Simulation summary

Formula & Case & Method & Remark & Result \\
\hline
amorphous phase of In-Ga-Zn-O with 2:1:3 cation stoichiometry & O atom (bonded to 2 In and 2 Zn; 3.59 Å from the defect) at interstitial H (charge -1; as H on metal; nearest metals Zn at 1.9 Å, In at 1.9 Å, Zn at 2.1 Å, Zn at 2.2 Å and In at 3.4 Å) & LAK on r2SCAN geometries & such values missed their lab check; a learned potential made the glass; usually not the lowest form at this charge; includes a lasting rearrangement of the glass & ¹⁷O quadrupolar coupling constant C_Q 3.04 MHz \\
amorphous In-Ga-Zn oxide (In:Ga:Zn = 1:3:2) & O atom (bonded to 1 In, 1 Ga and 1 Zn; 3.25 Å from the defect) at an O vacancy (charge +2; the missing O was bonded to 2 Ga; nearest metals Ga at 1.6 Å, Ga at 2.7 Å, Zn at 2.8 Å, Ga at 3.1 Å and In at 3.5 Å) & r²SCAN & such values missed their lab check; a learned potential made the glass; includes a lasting rearrangement of the glass & ¹⁷O quadrupolar coupling constant C_Q 4.58 MHz; EFG asymmetry parameter η 0.74 \\